First-principles data

[optB86b-vdW] NiIrSb2 (P-3m1, #164): mass density = 11.05 g/cm³, energy above the convex hull of competing phases = 39 meV per atom, D(EF) = 0.44 per eV per atom